Calculated properties

compound & system & method & remark & result \\
\hline
amorphous HfO$_{2}$ with 6.7 OH per 100 Å² of surface & reaction WF6 → WF5* + F*, at a gas pressure of 10 Pa, in a 1.19 nm² simulation cell & transition-state theory on optB88-vdW//r2SCAN+rVV10 & r2SCAN+rVV10 missed its lab check on sticking probabilities; a higher saddle may lie on the way; includes a rearrangement of the surface; one patch of a glass that a learned potential made; other bonds change too; the product can fall back, so it assumes a further step that takes 1 s & log10(net TOF / s⁻¹) at 150 °C, without competing reactions -2.6; log10(net TOF / s⁻¹) at 250 °C, without competing reactions -2.0; log10(net TOF / s⁻¹) at 350 °C, without competing reactions -1.6; log10(net TOF / s⁻¹) at 450 °C, without competing reactions -1.3 \\
clean TiN(100) & reaction [C5H9O2]* + Ru(EtCp)2 → EtCp* + [C5H9O2]Ru(EtCp)* (Ru(EtCp)2 = bis(ethylcyclopentadienyl)ruthenium) at a full inhibitor layer of pivalic acid (bound by tBuCOOH → C5H9O2* + ½ H2; 3.9 per nm²), at a gas pressure of 10 Pa, in a 1.78 nm² simulation cell & transition-state theory on r2SCAN+rVV10 & not checked against measurements; from a constrained structure, not a true saddle; its electronic state is in doubt; the final products' energy is unknown; the reference layer relaxed to a lower form; with estimated vibrations & log10(net TOF / s⁻¹) at 150 °C, without competing reactions -115.7; log10(net TOF / s⁻¹) at 250 °C, without competing reactions -93.8; log10(net TOF / s⁻¹) at 350 °C, without competing reactions -78.8 \\
bare W(110) & reaction [C2H3O2]* + Mo(PhEt)2 → [C2H3O2]Mo(PhEt)* + PhEt (Mo(PhEt)2 = bis(ethylbenzene)molybdenum) at a full inhibitor layer of acetic acid (bound by AcOH → C2H3O2* + ½ H2; 7.4 per nm²), less one molecule per cell,, 1.48 nm² cell, gas at 10 Pa & transition-state theory on optB88-vdW//r2SCAN+rVV10 & not checked against measurements; from a constrained structure, not a true saddle; the top may be a constrained point on the way into the layer; the true top may be higher; with estimated vibrations & log10(net TOF / s⁻¹) at 150 °C, without competing reactions -31.5; log10(net TOF / s⁻¹) at 250 °C, without competing reactions -26.0; log10(net TOF / s⁻¹) at 350 °C, without competing reactions -22.3 \\
amorphous SiO$_{2}$ with 4.1 OH per 100 Å² of surface & reaction [CH3O3S]* + Hf(NMe2)4 → NMe2* + [CH3O3S]Hf(NMe2)3 (Hf(NMe2)4 = tetrakis(dimethylamido)hafnium) at a full inhibitor layer of methanesulfonic acid (bound by MeSO3H + OH* → CH3SO3* + H2O; 3.4 per nm²), at a gas pressure of 10 Pa, in a 1.45 nm² simulation cell & transition-state theory on ωB97M-V//r2SCAN+rVV10 & not checked against measurements; an unconfirmed saddle; one patch of a glass that a learned potential made; the separated products may be too high; the slab has a lower form; with estimated vibrations & log10(net TOF / s⁻¹) at 150 °C, without competing reactions -1.4; log10(net TOF / s⁻¹) at 250 °C, without competing reactions -2.2; log10(net TOF / s⁻¹) at 350 °C, without competing reactions -2.6 \\